| Crystal | Space group | Theory | Result |
|---|---|---|---|
| BiCaLaTe | R3m, no. 160 | r2SCAN+rVV10 | closest Ca–Bi contact distance 3.22 angstrom; closest La–Bi contact distance 3.23 angstrom; closest Ca–Te contact distance 3.26 angstrom |
| Br6La2Rb | C2/m, no. 12 | r2SCAN+rVV10 | closest La–Br contact distance 3.02 angstrom; closest Rb–Br contact distance 3.43 angstrom |
| CdRb2Se4Sn | I-42m, no. 121 | r2SCAN+rVV10 | closest Sn–Se contact distance 2.55 angstrom; closest Cd–Se contact distance 2.70 angstrom; closest Rb–Se contact distance 3.48 angstrom |
| Ba3In2Zn | Cmmm, no. 65 | r²SCAN | closest Ba–Zn contact distance 3.53 angstrom; closest Ba–In contact distance 3.63 angstrom |
| C11H11Br2N2Sb | P21/m, no. 11 | r2SCAN+rVV10 | closest H–C contact distance 1.08 angstrom; closest N–C contact distance 1.34 angstrom; closest C–Sb contact distance 2.14 angstrom; closest H–Br contact distance 2.73 angstrom |
| HfPd4Sb4Ti2 | I-42m, no. 121 | r²SCAN | closest Pd–Sb contact distance 2.64 angstrom; closest Ti–Pd contact distance 2.64 angstrom; closest Hf–Pd contact distance 2.67 angstrom |
| TmH2Cl | R-3m | r2SCAN+rVV10 | closest Tm–H contact distance 2.09 angstrom; closest Tm–Cl contact distance 2.72 angstrom |
| Cl4PdS | C2/c, no. 15 | r2SCAN+rVV10 | closest S–Cl contact distance 2.03 angstrom; closest Pd–Cl contact distance 2.31 angstrom |
| CuIrRh6 | P4/mmm, no. 123 | r²SCAN | closest Rh–Ir contact distance 2.67 angstrom; Rh–Rh nearest-neighbor distance 2.67 angstrom; closest Rh–Cu contact distance 2.68 angstrom |
| Br6KLiRe | P-31c, no. 163 | r2SCAN+rVV10 | closest Re–Br contact distance 2.52 angstrom; closest Li–Br contact distance 2.69 angstrom; closest K–Br contact distance 3.20 angstrom |
| PRuV | P-62m, no. 189 | r²SCAN | closest Ru–P contact distance 2.32 angstrom; closest V–P contact distance 2.51 angstrom |
| Cl6FeFr2 | Fm-3m, no. 225 | r2SCAN+U+rVV10 | closest Fe–Cl contact distance 2.35 angstrom; closest Fr–Cl contact distance 3.62 angstrom |
| Ca4In3Ga | P4/mmm | r²SCAN | closest Ca–Ga contact distance 3.20 angstrom; closest Ca–In contact distance 3.31 angstrom |
| AlMg4Pt2Si | P-6m2, no. 187 | r²SCAN | closest Pt–Al contact distance 2.49 angstrom; closest Pt–Si contact distance 2.49 angstrom; Mg–Mg nearest-neighbor distance 2.81 angstrom; closest Mg–Pt contact distance 2.84 angstrom |
| EuI2F | P63/mmc | r2SCAN+rVV10 | closest Eu–F contact distance 2.37 angstrom; closest Eu–I contact distance 3.31 angstrom |
| Au2Mg3PtY3 | P-62m, no. 189 | r²SCAN | closest Mg–Pt contact distance 2.74 angstrom; closest Mg–Au contact distance 2.90 angstrom; closest Y–Pt contact distance 3.03 angstrom |